| Formula | Space group | Functional | Result |
|---|---|---|---|
| tetragonal ZnCoFe$_2$N | P4/mmm | r²SCAN | NN Co–N separation 1.88 Å; NN Fe–N separation 1.89 Å; NN Fe–Zn separation 2.67 Å |
| monoclinic Pb$_3$Sr$_2$O$_8$ | C2/m | r²SCAN | NN Pb–O separation 2.16 Å; NN Sr–O separation 2.47 Å |
| triclinic VSn$_2$KCl$_8$ | P$\bar{1}$ | r2SCAN+U+rVV10 | NN V–Cl separation 2.35 Å; NN Sn–Cl separation 2.61 Å; NN K–Cl separation 3.07 Å |
| hexagonal CeCsTeS | P$\bar{6}$m2 | r2SCAN+rVV10 | NN Ce–S separation 2.92 Å; NN Ce–Te separation 3.18 Å; NN Cs–S separation 3.56 Å; NN Cs–Te separation 3.75 Å |